Calculated properties

When an N interstitial at the metastable configuration of the coincidence-lattice interface between Al-terminated θ-CuAl2(001) and Ta-terminated WC-type TaN(0001) (most stable interstitial site that displaces no host atom, one solute atom per 1.08 nm², matched at 3:15 surface cells, rotated by 15°, TaN strained by 0.1% and -3.7%) is calculated with r2SCAN (remark: not checked against measurements; an idealized interface, with no sites tried inside the TaN; the clean interface may be only metastable; it's nearly two separate defects in one place; may depend strongly on the coverage), the segregation energy, E_seg, with the solute at an interstitial site in bulk CuAl2 as reference (negative for attraction) is -0.41 eV.